First-principles data

r2SCAN meta-GGA gives Ga10Co10Zr10H9 [P-4] an average volume per atom of 12.6 Å3/atom.